Simulation summary

We ran PBEsol ΔSCF on r²SCAN+rVV10 geometries on a surface O atom (bonded to 3 Al, and to Mg of the adsorbate; 0.1 Å below the adsorbate-free surface's top heavy atom; one of 3 alike) beside intact adsorbed MgCp2 on clean α-Al$_2$O$_3$(0001) slab (coverage 0.73 per nm²) (remark: its lab check passed, but had no case like this; partly dissociated, with a bond stretched by over 18%) and found that its core-level O 1s binding energy (from the vacuum level of the adsorbate-free surface, calibrated to one measured line) is 535.70 eV and its core-level O 1s binding-energy shift (relative to the substrate's own line) is 0.23 eV.

When a surface O atom (bonded to Si, and to Si of the adsorbate; 0.1 Å above the adsorbate-free surface's top heavy atom) beside the adsorbed product of the step O-SiMe2(NMe2)* + iPrOH → O-SiMe2(OiPr)* + HNMe2 (earlier: SiMe2(NMe2)2 binds at O-H and loses NMe2 as HNMe2) on (101)-oriented α-cristobalite SiO$_2$ with a single-silanol surface concentration of 4.9 × 10¹⁴ cm⁻² (coverage 0.61 per nm²) is calculated with r²SCAN ΔSCF on r²SCAN+rVV10 geometries (remark: its lab check passed, but had no case like this; the product may have lower forms), the core-level O 1s binding energy (from the vacuum level of the adsorbate-free surface, calibrated to one measured line) is 537.87 eV, the core-level O 1s binding-energy shift (relative to the substrate's own line) is -0.10 eV, the initial-state part of the O 1s shift (relative to the substrate's own line) is -0.09 eV and the final-state (screening) part of the O 1s shift (relative to the substrate's own line) is -0.01 eV.

We ran HSE06 ΔSCF on r²SCAN+rVV10 geometries on a surface O atom (bonded to Hf, and to Mo of the adsorbate; accepting an H bond from O; level with the adsorbate-free surface's top heavy atom) beside the adsorbed product of the step O-H* + Mo(NtBu)2(NMe2)2 → O-Mo(NtBu)2(NMe2)* + HNMe2 on ($\bar{1}$11)-oriented monoclinic HfO$_2$ after surface hydroxylation (2.3 × 10¹⁴ terminal and 2.3 × 10¹⁴ bridging OH groups/cm²) (coverage 0.76 per nm²) (remark: its lab check passed, but had no case like this; the product may have lower forms) and found that its core-level O 1s binding energy (from the vacuum level of the adsorbate-free surface, calibrated to one measured line) is 535.15 eV and its core-level O 1s binding-energy shift (relative to the substrate's own line) is -0.05 eV.